Simulation summary

Task: estimate the rev-vdW-DF2 result for an ordered monolayer of the phosphonic acid C2H7O3P (R-PO(OH)2 → RPO3H* + ½ H2, R = ethyl) on Ni(111) (clean surface) (3.21 molecules per square nanometre, with 1 in the computational cell) (remark: not checked against measurements).
Answer: monolayer formation energy per molecule from the uncoated substrate and the vapor (negative values favorable) -1.56 eV, grafting energy per unit area from the vapour onto the ungrafted surface (negative = favourable) -5.0 eV/nm² and bare-substrate work function 5.36 eV

Q: What does rev-vdW-DF2 give for an ordered monolayer of the thiol C10H5F17S (R-SH → RS* + H*, R = 1H,1H,2H,2H-perfluorodecyl, H* on a surface anion) on bare tetragonal SrTiO3(001), SrO-ended (2.2 molecules per nm², 2 per cell) (remark: not checked against measurements)?
A: The monolayer formation energy per molecule from the uncoated substrate and the vapor (negative values favorable) is -2.18 eV and the grafting energy per unit area from the vapour onto the ungrafted surface (negative = favourable) is -4.8 eV/nm².

Q: What does r²SCAN+rVV10 on rev-vdW-DF2 geometries give for an ordered monolayer of the phosphonic acid C11H23O3P (R-PO(OH)2 → RPO3H* + ½ H2, R = undec-10-enyl) on Ag(111) (clean surface) (3.47 molecules per square nanometre, with 1 in the computational cell) (remark: not checked against measurements)?
A: The monolayer formation energy per molecule from the uncoated substrate and the vapor (negative values favorable) is -2.17 eV and the bare-substrate work function is 4.56 eV.

Task: estimate the r²SCAN+rVV10 on rev-vdW-DF2 geometries result for an ordered monolayer of the carboxylic acid C3H6O2 (R-COOH → RCOO* + ½ H2, R = ethyl) on bare Pt(111) (4.28 molecules per nm², 2 per cell) (remark: not checked against measurements).
Answer: monolayer formation energy per molecule from the uncoated substrate and the vapor (negative values favorable) -0.59 eV and bare-substrate work function 5.84 eV

Task: estimate the rev-vdW-DF2 result for an ordered monolayer of the carboxylic acid C12H22O2 (R-COOH → RCOO* + ½ H2, R = undec-10-enyl) on Ru(0001) (clean surface) (3.97 molecules per square nanometre, with 1 in the computational cell) (remark: not checked against measurements).
Answer: monolayer formation energy per molecule from the uncoated substrate and the vapor (negative values favorable) -2.10 eV, grafting energy per unit area from the vapour onto the ungrafted surface (negative = favourable) -8.3 eV/nm² and bare-substrate work function 5.34 eV

Q: What does BEEF-vdW on rev-vdW-DF2 geometries give for an ordered monolayer of the thiol C7H8S (R-SH → RS* + H*, R = benzyl, H* on a surface anion) on bare rutile TiO2(110) (3.49 molecules per square nanometre, with 2 in the computational cell) (remark: not checked against measurements; sensitive to the slab's thickness; protons moved, so the layer isn't quite the equation's product)?
A: The monolayer formation energy per molecule from the uncoated substrate and the vapor (negative values favorable) is -0.82 eV.

Q: What does optB88-vdW on rev-vdW-DF2 geometries give for an ordered monolayer of the phosphonic acid C12H24F3O3P (R-PO(OH)2 → RPO3H* + ½ H2, R = 12,12,12-trifluorododecyl) on bare Ta(110) (3.26 molecules per nm², 1 per cell) (remark: not checked against measurements)?
A: The monolayer formation energy per molecule from the uncoated substrate and the vapor (negative values favorable) is -4.81 eV.

Q: What does rev-vdW-DF2 give for an ordered monolayer of the sulfonic acid C12H26O3S (R-SO3H → RSO3* + H*, R = dodecyl, H* on a surface anion) on bare β-Ga2O3(010) (2.91 molecules per square nanometre, with 2 in the computational cell) (remark: not checked against measurements; the uncoated surface has a lower, rebuilt form)?
A: The monolayer formation energy per molecule from the uncoated substrate and the vapor (negative values favorable) is -3.77 eV and the grafting energy per unit area from the vapour onto the ungrafted surface (negative = favourable) is -11.0 eV/nm².

Task: estimate the BEEF-vdW on rev-vdW-DF2 geometries result for an ordered monolayer of the thiol C18H38S (R-SH → RS* + ½ H2, R = octadecyl) on Re(0001) (clean surface) (5.08 molecules per square nanometre, with 1 in the computational cell) (remark: not checked against measurements).
Answer: monolayer formation energy per molecule from the uncoated substrate and the vapor (negative values favorable) -2.55 eV and bare-substrate work function 5.23 eV

Task: estimate the optB88-vdW on rev-vdW-DF2 geometries result for an ordered monolayer of the thiol C10H5F17S (R-SH → RS* + H*, R = 1H,1H,2H,2H-perfluorodecyl, H* on a surface anion) on pristine m-ZrO2(001) (2.48 molecules per square nanometre, with 2 in the computational cell) (remark: not checked against measurements; the surface may rebuild to a lower form; includes a rearrangement of the surface).
Answer: monolayer formation energy per molecule from the uncoated substrate and the vapor (negative values favorable) -2.70 eV

Q: What does optB88-vdW on rev-vdW-DF2 geometries give for an ordered monolayer of the amine C18H39N (R-NH2 → RNH2*, R = octadecyl) on bare GaN(10-10) surface (4.06 molecules per square nanometre, with 2 in the computational cell) (remark: not checked against measurements; protons moved, so the layer isn't quite the equation's product)?
A: The monolayer formation energy per molecule from the uncoated substrate and the vapor (negative values favorable) is -3.99 eV.

Task: estimate the BEEF-vdW on rev-vdW-DF2 geometries result for an ordered monolayer of the amine C12H27N (R-NH2 → RNH2*, R = dodecyl) on bare rutile SnO2(110) (4.66 molecules per nm², 2 per cell) (remark: not checked against measurements; sensitive to the slab's thickness; not every molecule is bonded to the surface).
Answer: monolayer formation energy per molecule from the uncoated substrate and the vapor (negative values favorable) -1.71 eV

Task: estimate the optB88-vdW on rev-vdW-DF2 geometries result for an ordered monolayer of the phosphonic acid C10H6F17O3P (R-PO(OH)2 → RPO3H* + ½ H2, R = 1H,1H,2H,2H-perfluorodecyl) on Cu(110) (clean surface) (2.79 molecules per square nanometre, with 1 in the computational cell) (remark: not checked against measurements; a thicker slab binds a little more weakly).
Answer: monolayer formation energy per molecule from the uncoated substrate and the vapor (negative values favorable) -3.07 eV

Q: What does optB88-vdW on rev-vdW-DF2 geometries give for an ordered monolayer of the carboxylic acid C9H18O2 (R-COOH → RCOO* + H*, R = octyl, H* on a surface anion) on bare MgO(100) (4.55 molecules per nm², 2 per cell) (remark: not checked against measurements)?
A: The monolayer formation energy per molecule from the uncoated substrate and the vapor (negative values favorable) is -2.46 eV.

Task: estimate the rev-vdW-DF2 result for an ordered monolayer of the phosphonic acid C6H7O3P (R-PO(OH)2 → RPO3H* + H*, R = phenyl, H* on a surface anion) on bare RuO2(110) surface (2.55 molecules per square nanometre, with 1 in the computational cell) (remark: not checked against measurements; r2SCAN+rVV10's magnetism here may be an artefact; without spin, though the layer may be magnetic).
Answer: monolayer formation energy per molecule from the uncoated substrate and the vapor (negative values favorable) -3.79 eV and grafting energy per unit area from the vapour onto the ungrafted surface (negative = favourable) -9.7 eV/nm²

Task: estimate the rev-vdW-DF2 result for an ordered monolayer of the sulfonic acid C18H38O3S (R-SO3H → RSO3* + ½ H2, R = octadecyl) on Al(111) (clean surface) (4.15 molecules per square nanometre, with 2 in the computational cell) (remark: not checked against measurements; a thicker slab binds a little more weakly).
Answer: monolayer formation energy per molecule from the uncoated substrate and the vapor (negative values favorable) -3.54 eV and grafting energy per unit area from the vapour onto the ungrafted surface (negative = favourable) -14.7 eV/nm²